First-principles data

| Compound | Symmetry | Case | Method | Remark | Result |
|---|---|---|---|---|---|
| Ba3CrN3 | P63/m | r2SCAN structure | r²SCAN + spin-orbit coupling | the structure isn't fully relaxed | mean Fermi velocity vF 3.23 ×10⁵ m/s |
| Al(CH3)2F(ads) → Al(CH3)2(ads) + F(ads) on the Mo(110) surface | - | - | optB88-vdW//rev-vdW-DF2 | the same calculation in rev-vdW-DF2 missed its lab check; a pose with a barely broken bond is lower | transition-state energy relative to the adsorbed reactant 0.56 eV |
| N2O adsorbed on bare W(110) | - | coverage 0.88 per nm², reacted: split into N2 (on W) and O (on W), 1 N-O bond opened | rev-vdW-DF2 | the same calculation in r2SCAN+rVV10 missed its lab check; other products may be lower | reactive chemisorption energy, gas-phase reference (negative = exothermic) -6.21 eV |
| gaseous Mo(allyl) | - | name: (allyl)molybdenum | PBE0-D3(BJ)//ωB97X-D3(BJ) | not checked against measurements; a ground state's spin is unsure | electron affinity E(optimized neutral) − E(optimized anion) 0.66 eV; vertical detachment energy of the anion 0.64 eV |
| HfO2(-111) (monoclinic, hydroxylated, 2.3 terminal OH nm⁻² + 2.3 bridging OH nm⁻²) | - | surface O atom (bonded to Hf, and to Si of the adsorbate; accepting an H bond from O; level with the adsorbate-free surface's top heavy atom) beside the adsorbed product of the step O-H* + Si(nPr)Cl3 → O-Si(nPr)Cl2* + HCl, adsorbate coverage of 0.76 per nm² | PBEsol ΔSCF on r²SCAN+rVV10 geometries | its lab check passed, but had no case like this; the product may have lower forms | O 1s BE (vs. E_vac of the adsorbate-free surface, one-point calibration to experiment) 535.38 eV; O 1s CLS relative to the substrate component 0.03 eV |
| gas-phase dissociative electron attachment e⁻ + YH(vinyl)2 → Y(vinyl)2⁻ + H | - | - | ωB97M-V//ωB97X-D3(BJ) | not checked against measurements | 0 K thermochemical threshold energy 2.50 eV |
| amorphous In2O3 | - | O atom (neighbours In at 2.10 Å (which has 5 O), In at 2.10 Å (5 O), In at 2.10 Å (5 O); 3.16 Å from the defect) at an O vacancy (charge +2; the missing O was bonded to 3 In; nearest metals In at 2.1 Å, In at 2.1 Å, In at 2.3 Å, In at 3.5 Å and In at 3.6 Å), 1 eV broadening, energy scale calibrated to ZnO's measured peak | r²SCAN with half a core hole | not checked against measurements; a learned potential made the glass; includes a lasting rearrangement of the glass | O K-edge absorption cross section at the 1st of 2 peaks 1.31 Mb; O K-edge XAS peak cross-section (peak 2 of 2) 0.69 Mb |
| amorphous 5:1:6 indium-gallium-zinc oxide | - | In atom (bonded to 6 O; to 5 O without the defect; 2.23 Å from the defect) at an O vacancy (charge +2; the missing O was bonded to 2 In and 2 Zn; nearest metals Zn at 1.9 Å, In at 2.2 Å, In at 2.3 Å, Zn at 2.6 Å and Ga at 3.2 Å) | r²SCAN | such values missed their lab check, which had only other elements; a learned potential made the glass | ¹¹⁵In nuclear quadrupole coupling constant (C_Q) 315 MHz; electric-field-gradient (EFG) asymmetry η 0.53 |
| bare α-Al2O3(0001) | - | Cl atom (bonded to Al of the surface) of reacted Si2Cl6 (split into Cl5Si2 (on Al and O) and Cl (on Al)), coverage 0.73 per nm² | PBEsol ΔSCF on r²SCAN+rVV10 geometries | its lab check passed, but had no case like this; other products may be lower | Cl 2p3/2 BE (vs. E_vac of the adsorbate-free surface, one-point calibration to experiment) 203.68 eV |
| NH2/H-terminated AlN(10-10), with one NH2 per surface Al and one H per surface N | - | reaction N-AlMe2* + H → N-AlMe* + CH4 (ligand's removal by a hydrogen atom; following N-H* + AlMe3 → N-AlMe2* + CH4; the grafted Al is bonded to one N and one NH2 of the surface), 0.93 nm² slab cell | transition-state theory on rev-vdW-DF2//r²SCAN+rVV10 | not checked against measurements | log10 of the reaction rate per free site in s⁻¹ from the gas at 1 Torr and 100 °C -1.8; log10 of the reaction rate per free site in s⁻¹ from the gas at 1 Torr and 200 °C -0.3; log10 of the reaction rate per free site in s⁻¹ from the gas at 1 Torr and 300 °C 0.7; log10 of the reaction rate per free site in s⁻¹ from the gas at 1 Torr and 400 °C 1.5; log10(k/s⁻¹) from the adsorbed state at 100 °C 2.5; log10(k/s⁻¹) from the adsorbed state at 200 °C 4.8 |
| ion-pair production in the gas phase (e + ZrHF3 → ZrHF2⁺ + F⁻ + e) | - | - | PBE0-D3(BJ)//ωB97X-D3(BJ) | not checked against measurements | 0 K thermochemical threshold energy 11.19 eV |
| gas-phase reaction Sb(SiMe3)Cl2 → SbCl2 + SiMe3 | - | - | a collision-limit estimate on PBE0-D3(BJ) | not checked against measurements | maximum possible log10 k∞ at 200 °C, k∞ in s⁻¹ -7.7; maximum possible log10 k∞ at 300 °C, k∞ in s⁻¹ -3.0; maximum possible log10 k∞ at 400 °C, k∞ in s⁻¹ 0.2 |
| clean NiSi(010) surface (indexed in Pnma with b as the shortest axis) | - | F atom (bonded to Si of the surface) of reacted MoF6 (split into F4Mo (on Ni and Si) and 2 × F (on Si)), adsorbate coverage of 0.89 per nm² | RPBE ΔSCF on r²SCAN+rVV10 geometries | its lab check passed, but had no case like this; the thin slab distorts; the surface is metastable, as it has a lower form; other products may be lower | BE(F 1s) relative to the Fermi edge with single-line experimental calibration 684.96 eV |
| beta-Ga2O3 | C2/m | C on O's site next to N on O's site, charge 0, spin 1/2, on the O site with 3 Ga at a mean 1.87 Å and the O site with 3 Ga at a mean 1.87 Å, about Cs symmetry, nucleus: Ga with 5 O at 1.95 to 2.21 Å and 1 C at 2.01 Å, 2.01 Å from the atom with the most spin | HSE06 | this charge is never the stable one; the isotropic part lacks core polarization | ⁶⁹Ga A-tensor eigenvalue of least magnitude -127 MHz; ⁶⁹Ga A-tensor eigenvalue of intermediate magnitude -131 MHz; principal value of A(⁶⁹Ga) with the greatest magnitude -133 MHz |
| single N-for-O substitution in an amorphous InGaZnO4 model obtained by cooling at 3 K ps⁻¹ | - | O site, original bond lengths 1.85 Å (Ga) and 2.03, 2.07, 2.09 Å (Zn) | DD-PBE0 | a learned potential made the glass; not checked against measurements, and a related check on crystals missed; a single hole may be bound too weakly; one site in one model; includes a lasting rearrangement of the glass | effective U parameter (correlation energy) -0.38 eV |
| reactant complex of the gas-phase reaction HfCpCl3 + Si(OH)(NH2)3 → Hf(OSi(NH2)3)CpCl2 + HCl | - | singlet; second reactant: a molecular model of a silanol on nitride; surface modeled: silicon nitride | ωB97X-D3(BJ) | - | relative entropy at 298 K and 1 bar (vs. separated reactants) -220.7 J/(mol K); Hf–N bond length (additional bond between the reactants) 2.37 Å; Mayer bond order of the extra hafnium–nitrogen bond connecting the two reactant fragments 0.43; Hirshfeld fragment charge (first reactant) -0.33 e |
| cubic copper | Fm-3m | Cl_Cu–S_Cu defect pair, 108-atom host supercell | RPBE on rescaled r²SCAN geometries | the same calculation in r2SCAN missed its lab check on indium's pairs in Cu and Ag; the two sharing one site, which wasn't tried, may be lower; the interaction reaches far, so further shells and periodic images may matter | maximum binding energy among the configurations examined (attraction positive) 0.418 eV |
| cubic magnesia | Fm-3m | V(Mg)-V(O) associate, charge -1, spin 1/2, about C4v symmetry, nucleus: Mg with 5 O at 2.02 to 2.14 Å, 3.12 Å from the atom with the most spin, mean of 4 alike | r²SCAN on HSE06 geometries | the isotropic part lacks core polarization | isotropic hyperfine constant a(²⁵Mg) -14.4 MHz; anisotropic ²⁵Mg hyperfine coupling constant b (A∥ = a + 2b) -1.58 MHz |
| CO adsorbed on Co(0001) | - | simulation cell of 0.85 nm² in the surface plane | r²SCAN+rVV10//rev-vdW-DF2 | not checked against measurements; its magnetic state may differ from rev-vdW-DF2's | mean energy of adsorption per adsorbed species at 4.7 nm⁻² (more negative = stronger binding, zero = unbound) -1.78 eV; mean energy of adsorption per adsorbed species at 7.1 nm⁻² (more negative = stronger binding, zero = unbound) -1.74 eV; mean energy of adsorption per adsorbed species at 9.4 nm⁻² (more negative = stronger binding, zero = unbound) -1.75 eV; mean energy of adsorption per adsorbed species at 10.6 nm⁻² (more negative = stronger binding, zero = unbound) -1.63 eV; mean energy of adsorption per adsorbed species at 11.8 nm⁻² (more negative = stronger binding, zero = unbound) -1.57 eV; mean energy of adsorption per adsorbed species at 14.1 nm⁻² (more negative = stronger binding, zero = unbound) -1.42 eV |
| 2H-MoTe2 | P63/mmc | B on Te's site | G0W0 from r²SCAN + r²SCAN+rVV10 relaxation energies | not converged with the cell's size; not checked against measurements | charge-state transition level (0/-1) referenced to the VBM 0.32 eV |
| amorphous 1:1:4 indium-gallium-zinc oxide | - | Zn atom (neighbours O at 1.89, 2.01 and 2.46 Å; nearest metal Zn at 2.87 Å; 1.51 Å from the defect) with the most spin in its sphere at an O vacancy holding one H (charge 0; as H on metal; the missing O was bonded to 4 Zn; nearest metals Zn at 1.5 Å, Zn at 2.3 Å, Zn at 2.9 Å, Zn at 3.1 Å and Zn at 3.2 Å) | HSE06 on r²SCAN geometries | a learned potential made the glass; it may ionize in a larger cell; this form is never the stable one in HSE06 | Ns↑ − Ns↓ in the atom's PAW sphere 0.129 electrons; l = 1 projected spin population in the atom's PAW augmentation sphere 0.061 electrons; nd↑ − nd↓ in the atom's PAW sphere -0.001 electrons |
| individual Mo adatom on Ir(111) in the presence of 0.25 ML of coadsorbed I | - | - | r²SCAN+rVV10 | not checked against measurements; the adatom is metastable, as it's lower once it enters or rearranges the surface; the slab's magnetism may be an artefact; the added element's arrangement is assumed | Ed (hopping, easiest direction) 0.604 eV |
| H-covered Si(110) surface, apart from the reacting sites | - | reaction SiCl4(g) → SiCl3* + Cl* (dissociative adsorption) at two bonded surface atoms (bare Si and bare Si), 1.25 nm² slab cell | HSE06-D3(BJ)//r²SCAN+rVV10 with a CCSD(T) cluster correction | not checked against measurements | adsorption energy before reaction (negative if bound) -0.43 eV; product energy referenced to the separated reactants -2.35 eV |
| crystalline InF3 | R-3c | etch reaction InF3(s) + CH3OH(g) → InF2(OCH3)(g) + HF(g) | r²SCAN+rVV10 | - | net reaction energy per atom removed 3.96 eV |